{"compound": "NbPd2", "space_group": "Immm", "system": "uniaxial strain ε = +3% along [100]", "method": "DFT (r2SCAN)", "longest distance from Pd to its first shell of neighbours [Å]": 2.916, "mean transverse strain [%]": -1.005}
{"compound": "MgPd3", "space_group": "Pmmn", "system": "at a pressure of 12 GPa", "method": "DFT (r2SCAN)", "longest distance from Pd to its first shell of neighbours [Å]": 2.767, "change in volume [%]": -6.792}
{"compound": "Y3Cu2Pd2Ga4", "space_group": "Cm", "system": "(001) biaxial strain, ε = +3%", "method": "DFT (r2SCAN)", "longest distance from Pd to its first shell of neighbours [Å]": 3.192, "strain normal to the (001) plane [%]": -3.491}
{"compound": "Pd5Ag", "space_group": "C2/m", "system": "+2% biaxial strain in the (001) plane", "method": "DFT (r2SCAN)", "longest distance from Pd to its first shell of neighbours [Å]": 2.887, "strain normal to the (001) plane [%]": -1.794}